Simulation summary

We ran r²SCANh on Cu15RhB16Se16S16 (P1, triclinic) and found that its signed distance to the hull of all other phases (positive above) is 47 meV/atom. We ran DFT (r2SCAN) on Zr9Ga2C6 (C2/m, monoclinic) and found that its enthalpy of formation is -0.84 eV/atom. When Ba2CuTeO6 (I4/mmm, tetragonal) is calculated with hybrid DFT (HSE06), the maximum on-site magnetic moment is 0.77 μB, the saturation magnetization is 0.00 T and the energy change from FM to the most stable non-FM ordering is -19 meV per magnetic atom. When the (100) surface of Mn9Cu2Al5 (P4/mmm) is calculated with DFT (r2SCAN), the surface energy σ is 1.67 J/m2. When GaAlO3 (C2/c) is calculated with hybrid DFT (HSE06), the net magnetization is 0.00 Bohr magnetons per atom. We ran r²SCAN+U on sarcopside-type trinickel bis(orthophosphate) (remark: the magnetic order is undecided) and found that its net magnetization is 0.15 Bohr magnetons per atom. We ran DFT (r2SCAN) on the (100) Ga4Al2O9 surface (C2/m, monoclinic) and found that its valence band maximum below the vacuum level is 7.06 eV. When the (10-14) LuYCu2O4 surface (R-3m, rhombohedral) (against: GaAs) is calculated with r²SCAN+rVV10, the ionization potential (semilocal DFT) is 4.70 eV and the EA (semi-local DFT) is 1.92 eV. In experiments on SrZnSi (Ni2In type, P63/mmc), the density is 4.13 g/cm³ (direct density measurement). When SrZnSi (P6_3/mmc, hexagonal) is calculated with DFT (r2SCAN), the ρ is 4.19 g/cm³, the signed distance to the hull of all other phases (positive above) is 13 meV/atom, the E_coh is 3.15 eV/atom and the electronic density of states at the Fermi level N(EF) is 0.26 per eV per atom. When BaSrBe4N4 (P4/nbm) is calculated with hybrid DFT (HSE06), the enthalpy of formation is -1.07 eV/atom. When Mn23V2O50 (R-3, rhombohedral) is calculated with r²SCAN+U+rVV10, the average volume per atom is 12.2 Å³/atom. We ran DFT (r2SCAN) on Ba13W10O39 (R-3m) and found that its enthalpy of formation is -2.82 eV/atom. When Bi2ZnTiMoO9 (Cm, monoclinic) is calculated with r²SCAN+rVV10, the enthalpy of formation is -2.00 eV/atom. We ran hybrid DFT (HSE06) on CuMg4O5 (Pnnm, orthorhombic) and found that its maximum on-site magnetic moment is 0.73 μB, its saturation magnetization is 0.00 T and its energy change from FM to the most stable non-FM ordering is -46 meV per magnetic atom. When ZrInB (R-3m) is calculated with DFT (r2SCAN), the ρ is 7.26 g/cm³, the signed distance to the hull of all other phases (positive above) is 89 meV/atom, the E_coh is 5.39 eV/atom and the electronic density of states at the Fermi level N(EF) is 0.25 per eV per atom. We ran DFT (r2SCAN) on Zr8Pb3C7 (P-3m1) and found that its calculated energy band gap is 0.00 eV. When V6Ni16Si7 (Fm-3m) is calculated with DFT (r2SCAN), the bulk modulus K is 202 GPa. We ran DFT (r2SCAN) on Mg3Be12Sc2N12 (P-31m, trigonal) and found that its bulk modulus K is 202 GPa. When Na8Ba3SrMg4(PO4)8 (P-3, trigonal) is calculated with DFT (PBEsol), the bulk modulus K is 84 GPa. When the H interstitial (H_i) in ZnBeTe2 (Pna2_1, orthorhombic) is calculated with r²SCAN, against HSE06's band edges, the donor ionization energy is 1.93 eV, the ionisation energy of the defect's deepest level with respect to the closer band edge is 0.85 eV, the EA − EV is 0.85 eV and the E_f(H_i⁺, EF = E_VBM) is 1.37 eV. When Ho2Pt (Pnma) is calculated with DFT (r2SCAN) (remark: 4f moments left out), the net magnetization is 0.00 Bohr magnetons per atom. When the (100) Y4RhSe3 surface (I4/mmm, tetragonal) is calculated with DFT (r2SCAN), the surface energy σ is 0.61 J/m2. When Ni9Pd4SiTe25 (P3, trigonal) is calculated with DFT (r2SCAN), the net magnetization is 0.00 Bohr magnetons per atom. When the (0001) surface of LiLuO2 (R-3m) (another cut) is calculated with DFT (r2SCAN) (remark: may be polar), the surface energy σ is 2.31 J/m2.